First-principles data

formula & space group & method & shear modulus [GPa] & Young's modulus [GPa] \\
\hline
CuSbS3 & R-3 & r2SCAN+rVV10 & 23 & 58 \\
η6-Cu5Sn4 & - & DFT-r2SCAN & 43 & 112 \\
MgAuCd2 & I4/mmm, No. 139 & DFT-r2SCAN & 15 & 42 \\
Sc5Rh2In4 & Pbam, No. 55 & DFT-r2SCAN & 48 & 123 \\
Ti4TaO8 & C2/m, No. 12 & r2SCAN+U+rVV10 & 71 & 170 \\
Fe7PdSe16 & R-3, No. 148 & DFT-r2SCAN & 90 & 212 \\
Nd6P4Te & Cmcm, No. 63 & DFT-r2SCAN & 37 & 93 \\
MnCoSi2 & P21, No. 4 & DFT-r2SCAN & 114 & 289 \\
Cu2ZnGeTe2S2 & C2 & DFT-r2SCAN & 31 & 80 \\
LuFeAl & Amm2, No. 38 & DFT-r2SCAN & 66 & 161 \\
Y4C7 & P21/c, No. 14 & DFT-r2SCAN & 66 & 167 \\
FeIn8Ga7Sb16 & I-42m, No. 121 & r2SCAN+rVV10 & 25 & 65 \\